## RbK2OF (P21/m)
r²SCAN results
valence-band separation E_v1 − E_v2: 0.01 eV

## CsInCl2 (C2/m, #12)
r²SCAN+rVV10 results
valence-band separation E_v1 − E_v2: 0.44 eV

## NbAsO4 (Pnna, #52)
r²SCAN results
valence-band separation E_v1 − E_v2: 0.00 eV

## PbBiO2I (I4mm, #107)
r²SCAN results
valence-band separation E_v1 − E_v2: 0.01 eV

## Li3Mg(CO3)(PO4) (P21)
r²SCAN results
valence-band separation E_v1 − E_v2: 0.00 eV

## Cs2(SH)Cl (P4/nmm, #129)
r²SCAN+rVV10 results
valence-band separation E_v1 − E_v2: 0.00 eV

## double perovskite LiBa2ReO6 (Fm-3m, #225)
r²SCAN results
valence-band separation E_v1 − E_v2: 0.00 eV

## Tl3TmY2S6 (C2/m, #12)
r²SCAN+rVV10 results
valence-band separation E_v1 − E_v2: 1.04 eV

## CuAlBr4 (P-42c, #112)
r²SCAN+rVV10 results
valence-band separation E_v1 − E_v2: 0.02 eV

## C12H13BF2O4 (P-1, #2)
r²SCAN+rVV10 results
valence-band separation E_v1 − E_v2: 0.00 eV

## C22H10F6 (P2_1/c, #14)
r²SCAN+rVV10 results
valence-band separation E_v1 − E_v2: 0.09 eV

## Cd4OF6 (P4_2/nmc, #137)
r²SCAN results
valence-band separation E_v1 − E_v2: 0.00 eV